DFT results

reaction in which HF2⁻ cleaves the Hf–N bond of Hf(OH)3-NHHf(OH)3, a model fragment of an oxidised hafnium nitride surface, in an aqueous medium, pathway with the entering group first bound to the metal, at 1 M etchant with 3 more explicit waters; r²SCAN-D4/SMD//B3LYP-D4 (remark: this method missed its lab check; rough, as its top isn't a saddle; the metal has fewer neighbors than in many solids, so may react far more easily than its film; the metal may hold too few waters; ωB97M-V's barriers on metals are below measured ones; forms with a further bridge, which can be much lower, were left out); Gibbs free energy barrier at 25 °C (largest rise from the reactants or any preceding minimum) 59.6 kJ/mol; log10(k_Eyring/s⁻¹) per bond at 25 °C with 1 mol/L etchant 2.3
tantalum(V) nitride (Cmcm, orthorhombic), vanadium-on-tantalum substitution, 8f site, 6-fold N coordination, ⟨d⟩ = 2.09 Å; r²SCAN with HSE06 band edges (remark: this method missed its lab check on levels); zero-phonon line for electron capture in charge state +4 1.34 eV; relaxation energy for electron capture in charge state +4 0.59 eV; average phonon energy for electron capture in charge state +4 60 meV; classical electron capture barrier ΔE_b (initial charge +4) 0.24 eV; emission bandwidth at 300 K for electron capture by a center of charge +4 0.49 eV